First-principles data

1. Fe<sub>2</sub>SSe (space group P4mm): rVV10 (remark: doubtful) lattice constant a 3.662 Å, lattice constant c 5.229 Å, density 5.275 g/cm³, mean distance to the nearest neighbour 2.212 Å
2. Ag9Sn5 (space group P3m1): vdW-DF-C09 calculated band gap 0.00 eV
3. Ca2PI (space group R-3m), +1.2% uniaxial strain along [11-20]: PBE hole mass (harmonic mean over directions) 0.725 m_e, energy relative to the unstrained cell 0.790 meV/atom, uniaxial stress, positive in tension 0.728 GPa
4. B<sub>2</sub>NP (space group R3m): SevenNet-0 (machine-learned potential) elastic constant C44 87.24 GPa, Poisson's ratio (Hill average) 0.358, Vickers hardness (empirical estimate) 11.75 GPa, longitudinal speed of sound in a polycrystal 10.56 km/s, transverse speed of sound in a polycrystal 4.958 km/s, elastic Debye temperature 806.8 K